Computed values

With r2SCAN, we obtain for Sc2In3AlN6 (Fmmm) a unit-cell parameter a of 6.423 angstrom, a b of 9.037 angstrom, a unit-cell parameter c of 19.27 angstrom, a mass per unit volume of 6.480 g/cm3, a ⟨dNN⟩ of 2.191 angstrom and a distance from indium to the closest atom in its first coordination shell of 2.259 angstrom.

Calculations on Fe2CoPd (P2/m) with PBE yield a unit-cell parameter a of 4.517 angstrom, a b of 2.626 angstrom, a unit-cell parameter c of 4.544 angstrom, a mass per unit volume of 9.061 g/cm3, a ⟨dNN⟩ of 2.612 angstrom and a conventional unit cell angle β of 109.6 degrees.